First-principles data

With GGA-PBE, we obtain for L12 Fe3Ge a density of 8.287 g/cm³, a mean distance to the nearest neighbour of 2.572 Å, a lattice constant a of 3.637 Å and a mean distance from the Fe site to its 12 nearest neighbours of 2.572 Å. When Fe3Ge (Pm-3m) is measured, a = 3.66 Å (cubic L1_2 (ε1)). With MACE-MPA-0 (machine-learned potential), we obtain for Ta2MoSi6 (space group I4/mmm) a volume of 14 Å³/atom. With SevenNet-l3i5+D3(BJ) (machine-learned potential), we obtain for La2O2Te (space group I4/mmm) (cell parameters taken from Gd2O2Te) (remark: without LO-TO splitting) a highest zone-center phonon of 456 cm-1. Calculations on YHg (space group Pm-3m) with r²SCAN yield a bulk modulus of 73 GPa.